Relaxed structures from a DFT study of a Ga vacancy near the interface of SiO2 on the polar faces of Al0.25Ga0.75N

They can include metastable forms and reference structures, such as a clean host or a free molecule. Learned potentials proposed many of the starting structures, and made any amorphous part.

A periodic cell (Al20Ga58H6N75O73Si33, net moment 3 μB), relaxed in HSE06:
265
Lattice="11.4786 0 0 -0.4415 11.4701 0 0.8757 -0.6175 24.9292" pbc="T T T"
N 8.503 7.174 0.486
N 2.309 8.835 0.451
N 4.627 11.062 0.587
N 9.413 4.152 0.687
N 6.244 4.889 0.742
N 3.303 5.713 0.723
N 0.174 6.44 0.712
N 5.429 7.932 0.687
N 10.769 9.563 0.841
N 1.889 0.412 0.875
N 10.379 1.136 0.934
N 7.23 1.907 0.872
N 1.043 3.392 0.861
N 7.79 10.321 0.851
N 4.139 2.692 0.96
Ga 8.033 5.399 1.24
Ga 10.309 7.712 1.222
Ga 4.102 9.299 1.222
Ga 6.794 0.087 1.344
Ga 3.752 0.846 1.32
Ga 11.161 4.697 1.346
Ga 1.934 7.031 1.276
Ga 7.223 8.509 1.296
Al 1.065 10.061 1.287
Ga 9.018 2.391 1.411
Ga 2.796 3.974 1.436
Al 5.027 6.172 1.378
Al 9.499 10.854 1.427
Al 0.6 1.654 1.463
Ga 5.913 3.171 1.506
N 8.038 5.441 3.226
N 10.291 7.723 3.198
N 7.171 8.481 3.249
N 4.116 9.234 3.21
N 1.114 9.982 3.205
N 6.773 0.09 3.292
N 3.732 0.857 3.292
N 0.632 1.646 3.326
N 11.173 4.693 3.292
N 5.019 6.214 3.269
N 1.986 7.016 3.262
N 9.458 10.793 3.299
N 8.977 2.403 3.355
N 5.914 3.206 3.417
N 2.814 4.002 3.368
Ga 8.518 7.222 3.838
Ga 1.956 0.329 3.875
Ga 10.33 1.121 3.923
Ga 4.125 2.658 3.948
Ga 1.037 3.441 3.948
Ga 9.394 4.21 3.923
Al 6.323 4.98 3.918
Al 3.281 5.756 3.921
Ga 0.178 6.485 3.872
Al 5.432 7.989 3.897
Al 2.404 8.761 3.893
Ga 10.794 9.5 3.851
Ga 7.662 10.262 3.868
Ga 4.577 11.016 3.918
Ga 7.21 1.87 3.967
N 5.323 8.011 5.738
N 1.936 0.347 5.823
N 6.324 4.974 5.818
N 3.242 5.748 5.821
N 8.717 7.068 5.756
N 2.399 8.753 5.821
N 10.786 9.517 5.807
N 7.68 10.538 5.787
N 10.329 1.118 5.862
N 7.183 1.852 5.906
N 4.11 2.65 5.889
N 0.997 3.447 5.879
N 9.445 4.204 5.874
N 0.21 6.451 5.851
N 4.586 11.018 5.887
Al 11.187 4.699 6.449
Al 1.956 6.987 6.418
Al 6.717 0.115 6.496
Ga 3.692 0.844 6.477
Ga 0.624 1.632 6.467
Ga 8.979 2.388 6.452
Ga 5.884 3.201 6.486
Ga 2.784 3.968 6.452
Ga 8.057 5.427 6.531
Ga 5.045 6.304 6.493
Ga 10.362 7.761 6.474
Al 4.179 9.243 6.45
Ga 1.071 10.038 6.451
Ga 9.476 10.785 6.456
N 11.18 4.668 8.336
N 1.932 6.963 8.329
N 6.747 0.114 8.383
N 3.668 0.885 8.437
N 0.646 1.579 8.413
N 8.974 2.38 8.373
N 5.861 3.233 8.445
N 2.806 3.917 8.391
N 10.283 7.772 8.41
N 4.172 9.233 8.378
N 1.058 10.098 8.422
N 9.442 10.767 8.383
N 8.032 5.438 8.475
N 5.059 6.247 8.506
N 7.133 8.483 8.752
Al 4.112 2.677 8.938
Ga 0.127 6.458 8.935
Ga 2.374 8.767 8.911
Al 1.951 0.371 9.042
Ga 10.311 1.106 8.97
Ga 7.201 1.92 9.021
Ga 1.032 3.391 9.031
Ga 9.418 4.157 9.015
Ga 3.277 5.679 9.023
Ga 7.661 10.324 8.988
Ga 4.55 11.036 9.03
Al 6.31 4.957 9.144
Ga 8.547 7.205 9.116
Ga 10.777 9.539 9.084
Al 5.36 7.992 9.192
N 4.081 2.725 10.777
N 10.294 1.114 10.871
N 9.429 4.102 10.926
N 0.153 6.486 10.859
N 2.35 8.691 10.851
N 7.689 10.298 10.916
N 1.983 0.386 10.994
N 7.249 1.915 10.969
N 0.985 3.308 10.977
N 3.198 5.72 11.014
N 4.522 11.021 11.02
N 6.308 4.931 11.106
N 8.54 7.233 11.061
N 10.819 9.578 11.079
Al 1.874 6.953 11.163
N 5.318 8.073 11.178
Ga 6.782 0.116 11.517
Ga 3.79 0.998 11.483
Al 0.542 1.54 11.549
Al 9.018 2.366 11.546
Ga 11.193 4.671 11.518
Ga 9.428 10.832 11.545
Ga 5.814 3.081 11.578
Ga 2.74 3.891 11.645
Ga 1.167 10.05 11.562
Ga 8.155 5.396 11.671
Ga 10.337 7.735 11.746
Ga 7.209 8.54 11.674
Al 3.926 9.336 11.671
Ga 4.96 6.208 11.816
O 5.077 1.999 13.034
O 2.68 9.723 13.115
O 11.709 0.946 13.164
O 9.313 2.133 13.236
H 2.791 3.777 13.169
O 6.936 -0.069 13.284
O 11.371 5.146 13.253
H 10.556 7.851 13.263
O 8.686 5.238 13.384
O 7.53 8.922 13.439
O 4.965 6.035 13.64
O 9.08 11.042 13.716
Si 10.296 1.083 13.944
Si 7.496 10.41 14.029
Si 10.076 5.23 14.19
Si 5.205 2.276 14.645
O 3.271 7.693 14.659
Si 3.001 9.273 14.693
O 6.378 3.414 14.787
O 4.384 10.046 14.927
Si 4.129 6.348 14.979
O 3.732 2.714 15.149
O 10.169 3.997 15.223
O 2.985 5.221 15.25
O 10.081 6.544 15.173
O 10.628 1.453 15.478
O 6.92 10.475 15.55
O 5.611 1.015 15.554
O 1.157 3.217 15.69
Si 2.686 3.739 15.827
O 1.875 9.548 15.819
O 7.745 5.582 15.901
Si 5.376 10.918 15.855
Si 11.07 2.941 16.009
Si 7.12 4.069 16.079
O 5.038 6.561 16.345
Si 8.94 6.658 16.292
O 8.634 8.254 16.529
O 8.14 3.008 16.742
O 10.913 9.646 16.651
O 5.929 4.258 17.164
Si 0.961 9.389 17.165
O 2.971 3.78 17.395
Si 9.467 9.383 17.357
O 4.905 10.576 17.352
O 10.624 3.04 17.574
O 8.603 10.731 17.636
Si 5.585 5.752 17.676
O 9.459 6.166 17.744
O 1.075 7.933 17.914
Si 9.071 2.957 18.078
O 1.425 10.534 18.233
O 6.915 6.267 18.5
O 4.383 5.624 18.736
Si 3.123 4.601 18.753
Si 5.376 -0.459 18.908
O 8.876 1.58 18.873
Si 8.426 5.768 18.927
O 9.876 8.908 18.853
Si 8.471 0.031 18.965
O 1.821 5.535 18.971
O 4.49 0.888 19.112
O 8.585 4.157 19.069
O 6.901 -0.077 19.185
Si 1.381 7.06 19.273
Si 1.685 -0.382 19.76
O 3.381 3.422 19.812
O 4.447 9.726 19.787
O 2.107 1.163 19.969
O 2.611 7.8 20.008
Si 3.587 1.846 20.077
Si 9.956 9.837 20.186
O 11.191 10.865 20.183
O 8.906 6.49 20.282
O 11.576 6.889 20.267
O 8.663 10.782 20.271
Si 3.27 9.095 20.713
O 2.14 10.245 20.801
Si 10.185 7.122 21.051
O 10.044 8.714 21.321
O 4.349 1.888 21.495
O 5.796 -0.251 22.098
O 3.643 8.651 22.235
Si 5.252 1.163 22.596
O 10.098 6.461 22.558
O 5.368 4.206 23.225
O 6.155 8.636 23.165
O 11.486 4.291 23.291
O 2.772 4.701 23.347
O 1.57 7.312 23.259
O 6.442 1.946 23.371
O 10.223 1.923 23.379
O 8.792 4.103 23.393
O 7.407 6.258 23.399
O 1.56 0.872 23.517
Ga 6.027 10.373 23.53
O 8.213 -0.566 23.584
O 4.685 6.615 23.551
O 8.74 8.331 23.578
Si 2.716 8.376 23.557
O 10.345 10.35 23.641
O 4.136 0.662 23.738
Ga 7.027 3.719 23.726
Ga 1.213 5.569 23.688
Si 8.962 6.745 23.677
O 2.034 9.864 23.681
Si 10.223 3.465 23.799
Si 6.158 7.237 23.843
Ga 11.292 0.594 23.884
Si 4.22 5.079 23.852
Si 2.733 -0.056 24.047
Si 8.873 9.855 24.012
H 8.069 1.264 24.778
H 1.947 2.757 24.767
H 11.596 9.047 24.751
H 5.106 2.111 24.877

A periodic cell (Al20Ga58H6N75O73Si33, net moment 1 μB), relaxed in HSE06:
265
Lattice="11.4786 0 0 -0.4415 11.4701 0 0.8757 -0.6175 24.9292" pbc="T T T"
N 2.309 8.835 0.45
N 8.502 7.175 0.487
N 4.627 11.063 0.585
N 9.413 4.153 0.686
N 6.244 4.889 0.741
N 3.303 5.714 0.721
N 0.175 6.44 0.712
N 5.429 7.932 0.686
N 10.769 9.564 0.84
N 1.889 0.412 0.875
N 10.38 1.137 0.933
N 7.23 1.908 0.871
N 1.044 3.393 0.86
N 7.789 10.322 0.852
N 4.139 2.693 0.96
Ga 8.033 5.399 1.238
Ga 10.309 7.713 1.221
Ga 4.102 9.3 1.223
Ga 6.793 0.089 1.341
Ga 3.752 0.846 1.319
Ga 11.162 4.697 1.345
Ga 1.935 7.032 1.275
Ga 7.221 8.508 1.298
Al 1.066 10.061 1.287
Ga 9.018 2.392 1.411
Ga 2.797 3.975 1.436
Al 5.027 6.173 1.379
Al 9.5 10.855 1.425
Al 0.601 1.655 1.462
Ga 5.913 3.173 1.506
N 8.038 5.441 3.226
N 10.292 7.723 3.197
N 4.116 9.235 3.208
N 1.114 9.983 3.205
N 6.773 0.091 3.29
N 3.732 0.857 3.291
N 0.633 1.647 3.325
N 11.174 4.694 3.292
N 5.018 6.213 3.268
N 1.986 7.016 3.261
N 7.17 8.481 3.251
N 9.46 10.794 3.297
N 8.977 2.403 3.355
N 5.913 3.206 3.417
N 2.814 4.003 3.367
Ga 8.518 7.222 3.833
Ga 10.794 9.5 3.85
Ga 1.957 0.329 3.875
Ga 10.331 1.122 3.921
Ga 4.125 2.658 3.948
Ga 1.038 3.441 3.947
Ga 9.394 4.211 3.922
Al 6.322 4.981 3.918
Al 3.282 5.756 3.922
Ga 0.18 6.486 3.871
Al 5.428 7.987 3.911
Al 2.405 8.761 3.894
Ga 7.663 10.264 3.859
Ga 4.576 11.014 3.917
Ga 7.21 1.871 3.965
N 5.33 8.012 5.74
N 1.935 0.347 5.823
N 6.324 4.974 5.817
N 3.239 5.743 5.822
N 8.726 7.061 5.753
N 2.394 8.754 5.822
N 10.785 9.518 5.807
N 7.689 10.559 5.781
N 10.33 1.122 5.861
N 7.183 1.853 5.905
N 4.11 2.649 5.89
N 0.996 3.447 5.879
N 9.444 4.205 5.873
N 0.21 6.45 5.851
N 4.586 11.016 5.886
Al 11.187 4.699 6.449
Al 1.957 6.986 6.417
Al 4.183 9.232 6.444
Al 6.711 0.121 6.497
Ga 3.692 0.842 6.476
Ga 0.625 1.633 6.467
Ga 8.979 2.39 6.452
Ga 5.882 3.203 6.486
Ga 2.784 3.968 6.452
Ga 8.054 5.424 6.532
Ga 5.044 6.315 6.486
Ga 10.368 7.761 6.476
Ga 1.072 10.038 6.451
Ga 9.486 10.791 6.458
N 11.18 4.668 8.336
N 1.932 6.963 8.329
N 6.747 0.113 8.383
N 3.668 0.884 8.437
N 0.646 1.579 8.413
N 8.973 2.38 8.373
N 5.861 3.233 8.445
N 2.806 3.916 8.392
N 10.283 7.773 8.411
N 4.173 9.232 8.378
N 1.057 10.098 8.422
N 9.442 10.768 8.384
N 8.032 5.439 8.475
N 5.059 6.248 8.507
N 7.135 8.485 8.765
Al 4.112 2.676 8.938
Ga 0.128 6.458 8.936
Ga 2.375 8.766 8.909
Al 1.951 0.371 9.042
Ga 10.312 1.108 8.971
Ga 7.201 1.92 9.021
Ga 1.032 3.391 9.031
Ga 9.418 4.157 9.016
Ga 3.278 5.679 9.021
Ga 7.662 10.329 8.993
Ga 4.548 11.034 9.03
Al 6.308 4.957 9.143
Ga 8.55 7.202 9.121
Ga 10.777 9.539 9.086
Al 5.356 7.99 9.195
N 4.082 2.724 10.777
N 10.294 1.113 10.872
N 9.428 4.102 10.926
N 0.152 6.486 10.86
N 2.35 8.691 10.851
N 7.688 10.298 10.919
N 1.982 0.386 10.994
N 7.249 1.914 10.969
N 0.985 3.308 10.977
N 3.198 5.719 11.013
N 4.522 11.02 11.02
N 6.308 4.931 11.107
N 8.541 7.232 11.064
N 10.818 9.578 11.079
Al 1.874 6.952 11.162
N 5.317 8.073 11.18
Ga 6.781 0.116 11.519
Ga 3.79 0.997 11.483
Al 0.542 1.54 11.55
Al 9.017 2.365 11.547
Ga 11.193 4.671 11.518
Ga 9.429 10.832 11.548
Ga 5.814 3.08 11.579
Ga 2.741 3.89 11.645
Ga 1.167 10.05 11.561
Ga 8.154 5.395 11.672
Ga 10.338 7.735 11.748
Ga 7.208 8.539 11.677
Al 3.925 9.335 11.673
Ga 4.959 6.207 11.816
O 5.078 1.998 13.035
O 2.683 9.722 13.116
O 11.708 0.946 13.164
O 9.312 2.133 13.237
H 2.792 3.777 13.169
O 6.936 -0.07 13.285
O 11.372 5.144 13.253
H 10.556 7.852 13.265
O 8.688 5.237 13.385
O 7.531 8.921 13.441
O 4.967 6.035 13.641
O 9.08 11.042 13.716
Si 10.296 1.083 13.945
Si 7.496 10.41 14.03
Si 10.078 5.229 14.191
Si 5.206 2.275 14.645
O 3.272 7.692 14.661
Si 3.003 9.272 14.695
O 6.379 3.414 14.788
O 4.385 10.046 14.929
Si 4.131 6.348 14.98
O 3.732 2.713 15.149
O 10.17 3.997 15.224
O 2.987 5.22 15.249
O 10.083 6.543 15.174
O 10.629 1.453 15.479
O 5.611 1.014 15.555
O 6.921 10.475 15.551
O 1.158 3.217 15.691
Si 2.688 3.739 15.828
O 1.874 9.547 15.818
O 7.746 5.582 15.902
Si 5.377 10.918 15.857
Si 11.071 2.94 16.01
Si 7.121 4.068 16.08
O 5.039 6.559 16.346
Si 8.941 6.658 16.293
O 8.635 8.254 16.53
O 8.142 3.007 16.743
O 10.913 9.646 16.651
O 5.931 4.257 17.165
Si 0.961 9.389 17.165
O 2.974 3.78 17.394
Si 9.467 9.383 17.358
O 4.907 10.576 17.354
O 10.626 3.04 17.575
O 8.603 10.73 17.637
Si 5.586 5.752 17.677
O 9.46 6.166 17.745
O 1.075 7.933 17.913
Si 9.072 2.957 18.079
O 1.426 10.534 18.233
O 6.916 6.267 18.501
O 4.384 5.624 18.738
Si 3.124 4.602 18.753
Si 5.377 -0.459 18.91
O 8.879 1.579 18.873
Si 8.428 5.767 18.927
O 9.876 8.907 18.853
Si 8.472 0.03 18.966
O 1.822 5.536 18.971
O 4.49 0.888 19.113
O 8.586 4.156 19.069
O 6.902 -0.075 19.186
Si 1.382 7.061 19.273
Si 1.686 -0.382 19.759
O 3.381 3.422 19.812
O 4.448 9.726 19.788
O 2.106 1.163 19.968
O 2.611 7.802 20.009
Si 3.586 1.846 20.077
Si 9.956 9.837 20.187
O 11.192 10.864 20.182
O 8.908 6.489 20.283
O 11.577 6.889 20.267
O 8.664 10.781 20.272
Si 3.271 9.096 20.714
O 2.142 10.247 20.801
Si 10.187 7.122 21.052
O 10.046 8.713 21.322
O 4.347 1.888 21.495
O 5.796 -0.251 22.097
O 3.644 8.652 22.236
Si 5.252 1.163 22.596
O 10.099 6.461 22.558
O 5.367 4.205 23.224
O 6.156 8.636 23.163
O 11.486 4.291 23.29
O 2.772 4.702 23.345
O 1.569 7.312 23.258
O 6.442 1.947 23.37
O 10.223 1.924 23.378
O 8.792 4.103 23.392
O 7.407 6.258 23.399
O 1.56 0.872 23.515
O 4.685 6.616 23.55
Ga 6.027 10.373 23.529
O 8.212 -0.565 23.586
O 8.74 8.331 23.578
Si 2.716 8.376 23.557
O 10.345 10.35 23.642
O 4.136 0.663 23.738
Ga 7.027 3.72 23.725
Ga 1.213 5.569 23.687
Si 8.961 6.744 23.678
O 2.033 9.864 23.679
Si 10.223 3.465 23.798
Si 6.158 7.237 23.842
Ga 11.292 0.595 23.883
Si 4.219 5.08 23.851
Si 2.732 -0.056 24.046
Si 8.873 9.855 24.013
H 8.069 1.266 24.777
H 1.949 2.757 24.766
H 11.598 9.047 24.75
H 5.107 2.112 24.876

A periodic cell (Al20Ga58H6N75O73Si33, charge -1, net moment 2 μB), relaxed in HSE06:
265
Lattice="11.4786 0 0 -0.4415 11.4701 0 0.8757 -0.6175 24.9292" pbc="T T T"
N 2.298 8.837 0.446
N 8.495 7.181 0.488
N 4.623 11.063 0.587
N 9.403 4.152 0.683
N 6.238 4.886 0.737
N 3.294 5.712 0.716
N 0.166 6.442 0.711
N 5.422 7.932 0.684
N 10.758 9.569 0.84
N 7.782 10.323 0.838
N 1.881 0.411 0.873
N 10.369 1.133 0.933
N 7.223 1.901 0.872
N 1.033 3.39 0.86
N 4.132 2.692 0.96
Ga 8.026 5.403 1.244
Ga 10.3 7.717 1.229
Ga 4.095 9.3 1.227
Ga 3.747 0.844 1.328
Ga 11.152 4.697 1.349
Ga 1.927 7.032 1.279
Ga 7.213 8.519 1.32
Al 1.054 10.062 1.296
Ga 6.792 0.081 1.369
Ga 9.007 2.389 1.419
Ga 2.788 3.973 1.437
Al 5.02 6.17 1.378
Al 9.481 10.852 1.447
Al 0.589 1.651 1.469
Ga 5.908 3.167 1.509
N 8.028 5.441 3.224
N 10.28 7.723 3.197
N 4.102 9.234 3.201
N 1.105 9.982 3.206
N 6.764 0.084 3.297
N 3.722 0.856 3.292
N 0.622 1.645 3.326
N 11.163 4.694 3.291
N 5.006 6.203 3.259
N 1.976 7.015 3.26
N 7.155 8.483 3.252
N 9.445 10.791 3.304
N 8.967 2.402 3.356
N 5.906 3.203 3.415
N 2.803 4.001 3.365
Ga 8.497 7.232 3.839
Ga 1.948 0.329 3.88
Ga 10.315 1.112 3.937
Ga 4.118 2.656 3.95
Ga 1.027 3.439 3.948
Ga 9.381 4.209 3.925
Al 6.311 4.978 3.918
Al 3.272 5.754 3.924
Ga 0.166 6.488 3.875
Al 5.417 7.982 3.908
Al 2.397 8.761 3.897
Ga 10.777 9.507 3.858
Ga 4.574 11.012 3.923
Ga 7.2 1.858 3.981
Ga 7.649 10.262 3.994
N 8.713 7.056 5.75
N 5.267 7.979 5.72
N 1.934 0.352 5.826
N 6.307 4.972 5.816
N 3.215 5.732 5.821
N 2.375 8.756 5.823
N 10.772 9.528 5.807
N 10.337 1.136 5.866
N 7.163 1.866 5.913
N 4.098 2.649 5.89
N 0.986 3.452 5.878
N 9.432 4.208 5.873
N 0.197 6.453 5.851
N 7.659 10.444 5.854
N 4.586 11.014 5.885
Ga 8.966 2.379 6.44
Ga 2.77 3.961 6.449
Al 11.173 4.701 6.443
Al 1.944 6.987 6.411
Al 4.179 9.23 6.429
Ga 1.049 10.042 6.437
Ga 9.39 10.785 6.42
Al 6.779 0.064 6.458
Ga 3.702 0.836 6.467
Ga 0.613 1.635 6.458
Ga 5.876 3.196 6.482
Ga 8.038 5.425 6.526
Ga 5.022 6.304 6.478
Ga 10.345 7.774 6.458
N 11.169 4.668 8.333
N 1.923 6.961 8.33
N 6.738 0.12 8.373
N 3.66 0.884 8.436
N 0.638 1.586 8.408
N 8.963 2.385 8.368
N 5.848 3.235 8.448
N 2.797 3.914 8.393
N 10.268 7.768 8.399
N 4.165 9.228 8.369
N 1.046 10.095 8.415
N 9.436 10.777 8.376
N 8.02 5.436 8.473
N 5.046 6.242 8.506
N 7.123 8.476 8.762
Ga 10.3 1.107 8.948
Al 4.105 2.676 8.933
Ga 0.113 6.459 8.922
Ga 2.369 8.769 8.889
Ga 7.649 10.321 8.937
Al 1.936 0.372 9.009
Ga 7.19 1.913 9.004
Ga 1.022 3.393 9.023
Ga 9.405 4.155 9.008
Ga 3.27 5.675 9.015
Ga 10.752 9.541 9.044
Ga 4.553 11.031 9.001
Al 6.298 4.955 9.139
Ga 8.537 7.201 9.108
Al 5.348 7.987 9.181
N 4.072 2.716 10.781
N 0.141 6.486 10.849
N 2.338 8.694 10.841
N 10.285 1.119 10.859
N 9.42 4.104 10.924
N 7.67 10.294 10.889
N 1.956 0.38 10.966
N 7.243 1.912 10.959
N 0.978 3.31 10.973
N 3.19 5.718 11.016
N 10.79 9.569 11.048
N 4.512 11.012 11.005
N 6.301 4.929 11.108
Al 1.864 6.952 11.139
N 8.53 7.227 11.057
N 5.308 8.07 11.172
Ga 3.763 0.973 11.411
Ga 6.772 0.113 11.498
Al 0.528 1.543 11.532
Al 9.007 2.365 11.534
Ga 11.185 4.673 11.507
Ga 1.127 10.042 11.476
Ga 9.406 10.832 11.493
Ga 5.812 3.075 11.578
Ga 2.732 3.887 11.646
Ga 8.147 5.395 11.671
Ga 10.323 7.733 11.731
Ga 7.2 8.542 11.657
Al 3.918 9.33 11.674
Ga 4.955 6.209 11.809
O 5.127 2.04 13.052
O 2.754 9.672 13.131
O 11.711 0.966 13.153
O 9.307 2.141 13.229
H 2.784 3.773 13.171
O 11.375 5.147 13.245
H 10.553 7.856 13.246
O 6.928 -0.083 13.268
O 8.691 5.249 13.389
O 7.538 8.921 13.425
O 4.972 6.056 13.641
O 9.081 11.05 13.707
Si 10.294 1.088 13.927
Si 7.506 10.411 14.009
Si 10.085 5.236 14.187
Si 5.243 2.291 14.654
Si 3.039 9.269 14.715
O 6.402 3.439 14.824
O 3.303 7.692 14.758
Si 4.161 6.34 14.999
O 4.403 10.061 14.979
O 3.763 2.702 15.17
O 10.191 4.007 15.228
O 10.097 6.548 15.176
O 3.017 5.21 15.257
O 10.635 1.459 15.464
O 6.954 10.481 15.54
O 5.661 1.031 15.565
O 1.183 3.21 15.689
Si 2.712 3.73 15.832
O 1.878 9.562 15.811
O 7.776 5.576 15.935
Si 5.42 10.935 15.869
Si 11.092 2.939 15.998
Si 7.154 4.063 16.115
Si 8.968 6.66 16.306
O 5.088 6.522 16.359
O 8.649 8.254 16.543
O 10.917 9.663 16.664
O 8.18 2.995 16.759
O 5.982 4.237 17.223
Si 0.972 9.402 17.159
O 2.992 3.781 17.402
Si 9.473 9.389 17.371
O 4.982 10.599 17.379
O 10.664 3.034 17.57
Si 5.623 5.737 17.704
O 8.596 10.728 17.662
O 9.496 6.176 17.758
O 1.081 7.948 17.915
Si 9.117 2.952 18.09
O 1.444 10.547 18.225
O 6.949 6.264 18.527
Si 3.142 4.608 18.756
O 4.409 5.622 18.753
Si 5.409 -0.438 18.933
O 8.93 1.579 18.895
Si 8.466 5.769 18.94
O 9.886 8.909 18.863
Si 8.492 0.039 18.997
O 1.844 5.55 18.96
O 4.501 0.898 19.114
O 8.635 4.157 19.076
O 6.923 -0.031 19.242
Si 1.4 7.073 19.272
Si 1.702 -0.373 19.752
O 3.388 3.432 19.821
O 4.471 9.74 19.797
O 2.116 1.174 19.962
O 2.634 7.817 19.995
Si 3.596 1.854 20.081
Si 9.979 9.837 20.198
O 11.208 10.871 20.17
O 8.941 6.491 20.296
O 11.605 6.887 20.276
O 8.685 10.777 20.295
Si 3.289 9.106 20.718
O 2.158 10.257 20.792
Si 10.218 7.121 21.071
O 10.089 8.714 21.329
O 4.355 1.89 21.497
O 5.784 -0.258 22.109
O 3.643 8.651 22.237
Si 5.249 1.16 22.605
O 10.112 6.465 22.574
O 5.363 4.202 23.222
O 1.568 7.312 23.248
O 6.153 8.637 23.162
O 11.482 4.291 23.288
O 2.769 4.709 23.335
O 6.441 1.944 23.369
O 10.227 1.925 23.368
O 8.786 4.094 23.379
O 7.41 6.264 23.397
O 1.553 0.872 23.512
O 4.689 6.613 23.544
Ga 6.027 10.372 23.546
O 8.211 -0.563 23.563
O 8.743 8.339 23.557
Si 2.709 8.379 23.561
O 10.339 10.355 23.62
O 4.124 0.672 23.738
Ga 7.024 3.718 23.732
Ga 1.208 5.57 23.694
Si 8.962 6.757 23.686
O 2.03 9.869 23.665
Si 10.217 3.464 23.798
Si 4.216 5.08 23.849
Si 6.159 7.239 23.846
Ga 11.285 0.594 23.892
Si 2.724 -0.054 24.049
Si 8.87 9.861 24.007
H 8.062 1.251 24.779
H 1.936 2.752 24.766
H 11.581 9.057 24.751
H 5.097 2.11 24.877
